Computed values

Q: What does PBE0-D3(BJ) on r²SCAN+rVV10 geometries give for the reaction W-O + HCl → W-Cl + H-O of one molecule with one W-O bond in amorphous WO3 (at one 1.76 Å bond picked for a low product, with the attacked W bonded to 5 O, and the leaving O to 2 W at an angle of 126° to the bond) (remark: the same calculation in r2SCAN+rVV10 missed its lab check on reaction energies; a learned potential made the glass; its cells are open ones, with large voids; the search is unsure in glasses with a metal; the molecule splits at another bond first)?
A: The reaction energy (from the free gas and the empty glass, negative if favourable) is -0.96 eV.

Task: estimate the r²SCAN on HSE06 geometries result for As_Ga in zinc-blende gallium phosphide in F4̄3m (charge -1, spin 1/2, about C3v symmetry, nucleus: P with 4 Ga at 2.36 to 2.37 Å, 3.68 Å from the atom with the most spin, mean of 3 alike) (remark: the isotropic part lacks core polarization).
Answer: isotropic ³¹P hyperfine coupling a 26.8 MHz and axial ³¹P hyperfine coupling b (A∥ = a + 2b) 1.66 MHz

Q: What does LAK on r²SCAN geometries give for an O atom (bonded to 3 In and 1 Zn; to 4 In without the defect; 1.46 Å from the defect) at an O vacancy with one H 3.7 Å away (charge +1; as H on metal; the missing O was bonded to 3 In and 1 Zn; the metals nearest to the vacant site are Zn at 1.6 Å, In at 2.1 Å, In at 2.6 Å, Zn at 3.0 Å and In at 3.0 Å) in amorphous In-Ga-Zn-O (In:Ga:Zn = 5:1:3) (remark: such values missed their lab check; a learned potential made the glass; the sign means little, as η is near 1)?
A: The quadrupole coupling C_Q of ¹⁷O is 2.83 MHz.

Task: estimate the r²SCAN with semicore states result for an O atom (bonded to 1 In and 2 Ga at 1.85 to 2.21 Å) in amorphous InGaO_x (In/Ga = 1/2) (undefected host, quenched structure no. 8) (remark: such values missed their lab check; a learned potential made the glass).
Answer: quadrupole coupling C_Q of ¹⁷O 4.91 MHz

Task: estimate the HSE06+rVV10 on r²SCAN+rVV10 geometries result for one Na atom on free-standing pristine graphene, at 4% biaxial tension (remark: not checked against measurements).
Answer: barrier to pass through the sheet from where it lands 12.63 eV

Q: What does rev-vdW-DF2 give for one Pb atom on suspended single-layer 1H-NbS₂ with two vertically aligned S vacancies, one per face (adatom at its adsorption site, supercell with 46 sheet atoms)?
A: The work function (on the atom's side) is 5.69 eV.

Q: What does RPBE//r²SCAN+rVV10 give for structurally rearranged amorphous SiO₂ carrying free OH groups after adsorbing 1.4 HF molecules per square nanometer (lateral cell area of 1.45 nm²) (remark: a rebuilt layer, which a real surface needn't reach; one patch of a glass that a learned potential made)?
A: The shift of the vacuum level from the unmodified surface (against the potential deep in the slab) is 0.07 eV.

Task: estimate the HSE06 at r²SCAN's lattice result for Liᵢ in alpha-gallium nitride (defect charge +1, point group C3v).
Answer: mean distance from Li to 3 N neighbours (for the defect's Li) 1.946 Å

Q: What does r²SCAN on HSE06 geometries give for Cr_C in cubic diamond (carbon) (charge -1, spin 1/2, about D2d symmetry, nucleus: Cr with 12 C at 1.78 to 2.57 Å, part of the defect and with the most spin)?
A: The net spin on the atom (in its Voronoi cell) is 0.946 electrons.

Task: estimate the HSE06 result for a Si vacancy near the interface of HfO2/SiO2 on Si(110) (6.5 Å into the Si from interface 1, the upper (110) face of Si against SiO2, at a site bonded to 4 Si) (remark: one site in one model; shallow levels aren't counted; a nearby site is lower; a lower state of another sort isn't counted; a broken-symmetry spin state).
Answer: stable charge with the Fermi level at the VBM of Si 1 e and stable charge with the Fermi level at the CBM of Si -2 e

Task: estimate the HSE06 ΔSCF on r²SCAN+rVV10 geometries result for a surface Si atom (bonded to H, Si and Ge, and to C of the adsorbate; 0.1 Å above the adsorbate-free surface's top heavy atom) beside reacted ZnMe2 (split into CH3Zn (on Ge) and CH3 (on Si)) on Si0.5Ge0.5(100)-(2×1), with one H on each dimer atom (coverage 0.82 per nm²) (remark: its lab check passed, but had no case like this; one random arrangement of the alloy; other products may be lower).
Answer: core-level Si 2p3/2 binding energy (from the vacuum level of the adsorbate-free surface, calibrated to one measured line) 104.41 eV and core-level Si 2p3/2 binding-energy shift (relative to the substrate's own line) 0.41 eV

Q: What does LC-ωPBE-D3(BJ)/SMD//B3LYP-D4 give for the reaction in water of the H₂PO₄⁻ anion with the silicon nitride model compound Si(NH₂)(OH)₂-NHSiH₃ to break the Si–N bond (explicit solvation by 3 further H2O, 1 mol dm⁻³ etchant, by an associative mechanism) (remark: this method missed its lab check)?
A: The Gibbs energy of the product complex relative to the separated reactants (25 °C) is -25.0 kJ/mol.

Q: What does TASK give for H interstitial near the interface of SiO₂ on both c-plane faces of 4H-SiC (model no. 3) (1.7 Å into the 4H-SiC from interface 1, the Si face, (0001), of 4H-SiC against SiO2, bonded to 1 C at charge +1, bonded to 3 Si at charge -1) (remark: one site in one model; the same calculation in HSE06 missed its lab check)?
A: The effective correlation energy U (charge 0) is -1.02 eV.

Q: What does r²SCAN on HSE06 geometries give for Si on Hf's site next to Y on Hf's site in HfSiO4 in I41/amd (charge 0, spin 1/2, about Cs symmetry, nucleus: Y with 8 O at 2.20 to 2.50 Å, part of the defect, 2.5 Å from the atom with the most spin) (remark: a lower, rearranged state exists)?
A: The net spin on the atom (in its Voronoi cell) is -0.005 electrons.

Task: estimate the LAK on r²SCAN geometries result for an In atom (bonded to 6 O at 2.05 to 2.56 Å) in amorphous In-Ga oxide (In:Ga = 2:1) (defect-free, quenched sample 5) (remark: such values missed their lab check, which had only other elements; a learned potential made the glass).
Answer: quadrupole coupling C_Q of ¹¹⁵In 247 MHz

Task: estimate the optB88-vdW//rev-vdW-DF2 result for the reaction 5/2 Al(C2H5)3(g) + 1/2 [RuF5]2(g) → Ru(s) + 5/2 Al(C2H5)2F(g) + 5/2 C2H4(g) + 5/2 HF(g) (remark: this method missed its lab check, putting depositions too far uphill).
Answer: electronic reaction energy -4.61 eV, reaction free energy with each gas at 1 bar (200 °C) -7.95 eV, reaction free energy with each gas at 1 bar (300 °C) -8.60 eV and reaction free energy with each gas at 1 bar (400 °C) -9.24 eV